{"formula": "HCl-modified AlN(0001) (4.0 HCl adsorbed per nm², top Al initially 75% OH-capped and 25% H2O-capped)", "case": "removal of one surface atom as NH3(g), 1.00 nm² cell", "xc": "HSE06//r²SCAN+rVV10", "remark": "not checked against measurements; a rebuilt layer, which a real surface needn't reach; an upper bound; the polar slab has an unscreened field; the starting surface has a lower form", "energy required for removal at the least strongly held site found, any ligands being taken from the surface [eV]": 2.18}
{"formula": "clean 4H-SiC(11-20) after uptake of 14.9 HCl/nm²", "case": "removal of one surface atom as SiCl4(g), 1.07 nm² cell", "xc": "rev-vdW-DF2//r²SCAN+rVV10", "remark": "not checked against measurements; a rebuilt layer, which a real surface needn't reach; an upper bound", "energy required for removal at the least strongly held site found, any ligands being taken from the surface [eV]": 3.54}
{"formula": "S-adsorbed W(110) (θ = 3.5 S/nm², initially adsorbate-free surface)", "case": "removal of one surface atom as W(g), 0.85 nm² cell", "xc": "rev-vdW-DF2//r²SCAN+rVV10", "remark": "not checked against measurements; an upper bound", "energy required for removal at the least strongly held site found, any ligands being taken from the surface [eV]": 10.00}
{"formula": "diamond(111), with one H on each top C atom, after replacing 18.3 H per nm² by F", "case": "removal of one surface atom as CF4(g), 0.88 nm² cell", "xc": "r²SCAN+rVV10", "remark": "not checked against measurements; an upper bound; its electronic state is in doubt", "energy required for removal at the least strongly held site found, any ligands being taken from the surface [eV]": 6.75}
{"formula": "O adsorbed on clean cubic TaN(100), coverage 20.8 nm⁻²", "case": "removal of one surface atom as NO(g), 0.77 nm² cell", "xc": "rev-vdW-DF2//r²SCAN+rVV10", "remark": "not checked against measurements; a rebuilt layer, which a real surface needn't reach; an upper bound; r2SCAN+rVV10's magnetism here may be an artefact; the slab may be too thin; the starting surface has a lower form", "energy required for removal at the least strongly held site found, any ligands being taken from the surface [eV]": 8.25}
{"formula": "rearranged form of hydroxylated hexagonal La2O3(0001), with OH, after adsorbing 5.0 HCl per nm²", "case": "removal of one surface atom as LaCl3(g), 1.20 nm² cell", "xc": "RPBE//r²SCAN+rVV10", "remark": "not checked against measurements; a rebuilt layer, which a real surface needn't reach; an upper bound", "energy required for removal at the least strongly held site found, any ligands being taken from the surface [eV]": 3.52}
{"formula": "NbN(100) at zero adsorbate coverage", "case": "removal of one surface atom as Nb(g), 0.78 nm² cell", "xc": "rev-vdW-DF2//r²SCAN+rVV10", "remark": "not checked against measurements; an upper bound", "energy required for removal at the least strongly held site found, any ligands being taken from the surface [eV]": 9.38}
{"formula": "F-adsorbed Ag(111) (θ = 10.4 F/nm², initially adsorbate-free surface)", "case": "removal of one surface atom as Ag(g), 0.86 nm² cell", "xc": "r²SCAN+rVV10", "remark": "not checked against measurements; a rebuilt layer, which a real surface needn't reach; an upper bound", "energy required for removal at the least strongly held site found, any ligands being taken from the surface [eV]": 3.44}
{"formula": "H-adsorbed Co(0001) (θ = 14.3 H/nm², initially adsorbate-free surface)", "case": "removal of one surface atom as Co(g), 0.63 nm² cell", "xc": "rev-vdW-DF2//r²SCAN+rVV10", "remark": "not checked against measurements; an upper bound; its electronic state is in doubt", "energy required for removal at the least strongly held site found, any ligands being taken from the surface [eV]": 6.53}
{"formula": "initially clean ZrN(100) after adsorption of 9.5 Br atoms per nm²", "case": "removal of one surface atom as ZrBr4(g), 0.84 nm² cell", "xc": "RPBE//r²SCAN+rVV10", "remark": "not checked against measurements; an upper bound", "energy required for removal at the least strongly held site found, any ligands being taken from the surface [eV]": -0.85}
{"formula": "fluorinated anatase TiO2(001) (4.7 terminal F per nm²) with 3.1 HF per nm² adsorbed on it", "case": "removal of one surface atom as H2O(g), 1.28 nm² cell", "xc": "r²SCAN+rVV10", "remark": "not checked against measurements; a rebuilt layer, which a real surface needn't reach; an upper bound", "energy required for removal at the least strongly held site found, any ligands being taken from the surface [eV]": 1.23}
{"formula": "initially bare amorphous InGaZnO4, after adsorbing 3.4 HF per nm²", "case": "removal of one surface atom as H2O(g), 1.16 nm² cell", "xc": "rev-vdW-DF2//r²SCAN+rVV10", "remark": "not checked against measurements; a rebuilt layer, which a real surface needn't reach; an upper bound; one patch of a glass that a learned potential made", "energy required for removal at the least strongly held site found, any ligands being taken from the surface [eV]": 2.03}
{"formula": "Si0.5Ge0.5(100)-p(2×2) buckled dimers + 6.5 HF/nm² (adsorbed on the bare surface)", "case": "removal of one surface atom as SiF3(g), 1.23 nm² cell", "xc": "RPBE//r²SCAN+rVV10", "remark": "not checked against measurements; a rebuilt layer, which a real surface needn't reach; an upper bound; one random arrangement of the alloy", "energy required for removal at the least strongly held site found, any ligands being taken from the surface [eV]": 2.42}
{"formula": "F-adsorbed Nb(110) (θ = 19.6 F/nm², initially adsorbate-free surface)", "case": "removal of one surface atom as NbF3(g), 0.92 nm² cell", "xc": "r²SCAN+rVV10", "remark": "not checked against measurements; a rebuilt layer, which a real surface needn't reach; an upper bound", "energy required for removal at the least strongly held site found, any ligands being taken from the surface [eV]": 3.79}
{"formula": "α-quartz SiO2(10-10) with 7.6 vicinal silanols per nm², after replacing 5.3 OH per nm² by Cl", "case": "removal of one surface atom as SiCl4(g), 1.31 nm² cell", "xc": "HSE06//r²SCAN+rVV10", "remark": "not checked against measurements; an upper bound", "energy required for removal at the least strongly held site found, any ligands being taken from the surface [eV]": 6.27}
{"formula": "Cl/Si(111), coverage 5.2 Cl nm⁻², adsorbed on the clean 2×2 adatom/rest-atom reconstruction", "case": "removal of one surface atom as SiCl4(g), 1.53 nm² cell", "xc": "rev-vdW-DF2//r²SCAN+rVV10", "remark": "not checked against measurements; a rebuilt layer, which a real surface needn't reach; an upper bound", "energy required for removal at the least strongly held site found, any ligands being taken from the surface [eV]": 5.33}